{"formula": "LaCuOTe", "sg": "P4/nmm", "case": "neutral Cu vacancy, 32-atom cell", "xc": "PBE", "average outward breathing displacement of the defect's nearest neighbours [angstrom]": -0.037, "maximum host-atom displacement [angstrom]": 0.064}
{"formula": "LaRu2Al2B", "sg": "P4/mmm", "case": "neutral Ru-on-Al antisite, 24-atom cell", "xc": "r2SCAN", "average outward breathing displacement of the defect's nearest neighbours [angstrom]": -0.014, "maximum host-atom displacement [angstrom]": 0.096}
{"formula": "cubic K2S (potassium sulfide)", "sg": "Fm-3m", "case": "V_K⁰ defect, supercell of 24 atoms", "xc": "PBEsol", "average outward breathing displacement of the defect's nearest neighbours [angstrom]": 0.125, "maximum host-atom displacement [angstrom]": 0.179}
{"formula": "trigonal TiInAlMgN4", "sg": "P3m1", "case": "V_Mg⁰ defect, supercell of 32 atoms", "xc": "PBEsol", "average outward breathing displacement of the defect's nearest neighbours [angstrom]": 0.028, "maximum host-atom displacement [angstrom]": 0.105}